DFT results

[PET-OMat corrected by r2SCAN, by classical dynamics] NdAlO3 (R-3c), element: O, temperature: 1200, vacancies: 1: log₁₀ D*(O) (value or upper bound, 1200 K, 1% O vacancies, MD with a DFT-corrected MLIP) = -7.47 cm²/s, base-10 logarithm of the oxygen ion conductivity (or its upper limit) at 1200 K with 1% vacancies on the oxygen sublattice from molecular dynamics using a DFT-corrected interatomic potential = -1.78 S/cm, Arrhenius activation energy of oxygen diffusivity with 1% of oxygen sites unoccupied from MD simulations using a DFT-corrected machine-learning potential = 0.77 eV